DFT results

- Ti2VRh [P4/mmm]: r²SCAN average atomic basin volume of titanium from Bader analysis 11.0 Å^3, average atomic basin volume of vanadium from Bader analysis 16.9 Å^3, average atomic basin volume of rhodium from Bader analysis 21.1 Å^3
- TiTa4S8 [P63/mmc]: r²SCAN average atomic basin volume of titanium from Bader analysis 9.8 Å^3, average atomic basin volume of tantalum from Bader analysis 13.2 Å^3, average atomic basin volume of sulfur from Bader analysis 22.0 Å^3
- Nb3Fe8Al [P3m1]: r²SCAN average atomic basin volume of niobium from Bader analysis 14.9 Å^3, average atomic basin volume of iron from Bader analysis 13.1 Å^3, average atomic basin volume of aluminum from Bader analysis 10.8 Å^3
- CaLaBi [I4/mmm]: r2SCAN+rVV10 average atomic basin volume of calcium from Bader analysis 16.5 Å^3, average atomic basin volume of lanthanum from Bader analysis 30.1 Å^3, average atomic basin volume of bismuth from Bader analysis 51.6 Å^3
- Ca2Ir3Ge [R-3m]: r²SCAN average atomic basin volume of calcium from Bader analysis 12.2 Å^3, average atomic basin volume of iridium from Bader analysis 22.1 Å^3, average atomic basin volume of germanium from Bader analysis 15.4 Å^3
- Fe3Si4 [C2/m]: r²SCAN average atomic basin volume of iron from Bader analysis 11.4 Å^3, average atomic basin volume of silicon from Bader analysis 14.4 Å^3
- CrO3 [Ama2]: r2SCAN+rVV10 average atomic basin volume of chromium from Bader analysis 7.2 Å^3, average atomic basin volume of oxygen from Bader analysis 15.9 Å^3
- Co3(BO3)2 [P21212]: r2SCAN+U average atomic basin volume of cobalt from Bader analysis 9.5 Å^3, average atomic basin volume of boron from Bader analysis 1.4 Å^3, average atomic basin volume of oxygen from Bader analysis 12.3 Å^3
- Ca4Ir3 [C2/c]: r²SCAN average atomic basin volume of calcium from Bader analysis 16.0 Å^3, average atomic basin volume of iridium from Bader analysis 36.7 Å^3
- FrTi2Br7 [P21/m]: r2SCAN+U+rVV10 average atomic basin volume of francium from Bader analysis 42.1 Å^3, average atomic basin volume of titanium from Bader analysis 10.4 Å^3, average atomic basin volume of bromine from Bader analysis 35.9 Å^3
- Lu3TlN [Pm-3m]: r²SCAN average atomic basin volume of lutetium from Bader analysis 16.0 Å^3, average atomic basin volume of thallium from Bader analysis 38.5 Å^3, average atomic basin volume of nitrogen from Bader analysis 14.3 Å^3
- Na6PtF12 [P-1]: r²SCAN average atomic basin volume of sodium from Bader analysis 8.3 Å^3, average atomic basin volume of platinum from Bader analysis 12.6 Å^3, average atomic basin volume of fluorine from Bader analysis 16.0 Å^3
- La2Y2Rh3 [I213]: r²SCAN average atomic basin volume of lanthanum from Bader analysis 23.4 Å^3, average atomic basin volume of yttrium from Bader analysis 16.4 Å^3, average atomic basin volume of rhodium from Bader analysis 30.2 Å^3
- Ca5Sn2As [I4/mcm]: r²SCAN average atomic basin volume of calcium from Bader analysis 17.0 Å^3, average atomic basin volume of tin from Bader analysis 46.8 Å^3, average atomic basin volume of arsenic from Bader analysis 52.1 Å^3
- Sr3CoTi2O9 [P-3m1]: r2SCAN+U average atomic basin volume of strontium from Bader analysis 15.0 Å^3, average atomic basin volume of cobalt from Bader analysis 6.6 Å^3, average atomic basin volume of titanium from Bader analysis 6.6 Å^3, average atomic basin volume of oxygen from Bader analysis 11.9 Å^3
- Sc3Ti2NbN6 [C2/m]: r²SCAN average atomic basin volume of scandium from Bader analysis 8.5 Å^3, average atomic basin volume of titanium from Bader analysis 8.0 Å^3, average atomic basin volume of niobium from Bader analysis 10.8 Å^3, average atomic basin volume of nitrogen from Bader analysis 12.3 Å^3